Computed values

Task: estimate the r²SCAN result for the ordered Na0.75Li0.25CO2(100) surface [P1, No. 1].
Answer: specific surface energy 0.33 J m-2

Q: What does r²SCAN give for the ordered PbHf0.8Zr0.2O3(11-20) surface [R3m, No. 160]?
A: The specific surface energy is 1.29 J m-2.

Q: What does r²SCAN give for the K2Ge2SiO7(10-1) surface [P21, No. 4]?
A: The specific surface energy is 0.74 J m-2.

Task: estimate the r2SCAN+rVV10 result for the TaOI3(201) surface [P21/m, No. 11].
Answer: specific surface energy 0.12 J m-2

Task: estimate the r²SCAN result for the (011) surface of LiSbO3 [Pnna] (another cut).
Answer: specific surface energy 1.19 J m-2

Q: What does PBEsol give for the (112) surface of ZrRh2Bi [I4/mmm]?
A: The specific surface energy is 1.06 J m-2.

Q: What does r2SCAN+U+rVV10 give for the CuN2O6(111) surface [Fdd2, No. 43] (remark: may be polar)?
A: The specific surface energy is 0.31 J m-2.

Task: estimate the r2SCAN+rVV10 result for the RhAuS2(20-21) surface [P63/mmc, No. 194] (remark: may be polar).
Answer: specific surface energy 1.04 J m-2

Q: What does r2SCAN+rVV10 give for the Sb5Se5S2(101) surface [C2/m, No. 12]?
A: The specific surface energy is 0.28 J m-2.

Q: What does r²SCAN give for the (100) surface of Cu4Te5Se [Pmmn]?
A: The specific surface energy is 0.23 J m-2.

Task: estimate the r²SCAN result for the (10-1) surface of CuMnS2 [Cm].
Answer: specific surface energy 0.50 J m-2

Task: estimate the r²SCAN result for the (111) surface of orthorhombic Ag2SO4 [Fddd].
Answer: specific surface energy 0.33 J m-2